Simulation summary

Formula  Space group  Method  Centre of the most intense infrared absorption band [1/cm]  Intensity of the strongest infrared line [km/mol]  Total integrated IR intensity [km/mol]  Wavenumber of the highest-lying longitudinal polar phonon [1/cm]
spinel ZnCr2S4  Fd-3m  PBEsol+U  347  960  1481  391
barium vanadium sulfide Ba3VS5  Pnma, No. 62  r²SCAN+rVV10 and HSE06  457  830  3472  504
zinc scandium gallium oxide ZnScGaO4  R3m, No. 160  r²SCAN  315  2260  5304  696
vanadium(IV) oxide  P1, No. 1  r²SCAN+U and HSE06  321  308  5357  859
yttrium scandium nitride Y2ScN3  P-3m1, No. 164  r²SCAN  222  8726  13685  604
Rb3CoO2  Pnma  r²SCAN and HSE06  720  558  1528  762
Sr5SnSe6  C2/m  r²SCAN+rVV10 and r²SCAN  149  458  2837  202
BaAlSi5O2N7  P1  r²SCAN  876  1985  17828  1186
K4(CO3)2·3H2O  C2/c, No. 15  r²SCAN+rVV10 and r²SCAN  1372  3090  17976  3391
La4N2Se3  C2/c, No. 15  r²SCAN+rVV10 and r²SCAN  322  2272  8940  532
augelite Al2(PO4)(OH)3  -  r²SCAN  3702  1131  10092  3730
CrSnSbO6  P42nm  r²SCAN+U and HSE06  491  2394  7183  785